First-principles data

formula  case  functional  remark  nuclear quadrupole coupling constant C_Q of ¹⁷O [MHz]
amorphous InGaZnO4 (a-InGaZnO4)  O atom (bonded to 2 Ga and 1 Zn; 3.28 Å from the defect) at an O vacancy (charge 0; the missing O was bonded to 1 In and 2 Ga; nearest metals Ga at 1.6 Å, Ga at 1.8 Å, In at 2.3 Å, Zn at 2.9 Å and Zn at 3.0 Å)  LAK on r2SCAN geometries  such values missed their lab check; a learned potential made the glass  4.33